- Hf$_{0.5}$Lu$_{0.28}$La$_{0.22}$O$_{1.75}$ glass: r2SCAN with HSE06's shift (remark: a learned potential made the glass) calculated optical band gap E$_{g}$ from the Tauc plot 5.48 eV, optical constant n at 633 nm 2.047
- S$_{0.6}$Se$_{0.35}$Ge$_{0.05}$ glass: r2SCAN (remark: a learned potential made the glass) static dielectric constant 5.59
- In$_{0.79}$Hf$_{0.15}$Sn$_{0.06}$O$_{1.6}$ glass: r2SCAN+rVV10 (remark: a learned potential made the glass) density 7.297 g cm⁻³, modulus of elasticity in tension 117 GPa, mean cation coordination number 5.83, average bond length d$_{avg}$ 2.152 Å, formation energy per atom -2.10 eV/atom
- Al$_{0.42}$Y$_{0.33}$Hf$_{0.25}$O$_{1.63}$ glass: r2SCAN with HSE06's shift (remark: a learned potential made the glass) calculated optical band gap E$_{g}$ from the Tauc plot 5.66 eV, optical constant n at 633 nm 1.896
- Hf$_{0.57}$La$_{0.43}$O$_{1.78}$ glass: r2SCAN with HSE06's shift (remark: a learned potential made the glass) calculated optical band gap E$_{g}$ from the Tauc plot 5.32 eV, optical constant n at 633 nm 2.074
- SiCNH glass (atomic ratio Si:C:N:H = 23:14:13:50, mass density 1.844 g cm⁻³): r2SCAN+rVV10 (remark: a learned potential made the glass) modulus of elasticity in tension 60.8 GPa, average bond length d$_{avg}$ 1.803 Å, formation energy per atom -0.314 eV/atom, hydrostatic pressure 1.9 GPa
- Hf$_{0.68}$Ba$_{0.32}$O$_{1.68}$ glass: r2SCAN with HSE06's shift (remark: a learned potential made the glass) calculated optical band gap E$_{g}$ from the Tauc plot 5.36 eV, optical constant n at 633 nm 1.977
- Sn$_{0.7}$Al$_{0.3}$O$_{1.85}$ glass: r2SCAN (remark: a learned potential made the glass) static dielectric constant 12.7
- amorphous Al66Hf34 oxide: r2SCAN (remark: a learned potential made the glass) static dielectric constant 12.8
- Al$_{0.51}$Hf$_{0.49}$O$_{1.75}$ glass: r2SCAN (remark: a learned potential made the glass) static dielectric constant 13.8
- hafnium aluminum silicon oxynitride glass (Hf$_{0.47}$Al$_{0.43}$Si$_{0.1}$O$_{0.714}$N$_{0.714}$): r2SCAN with HSE06's shift (remark: a learned potential made the glass) calculated optical band gap E$_{g}$ from the Tauc plot 3.56 eV, optical constant n at 633 nm 2.182
- amorphous Al64Zr19Hf17 oxide: r2SCAN (remark: a learned potential made the glass) static dielectric constant 14.0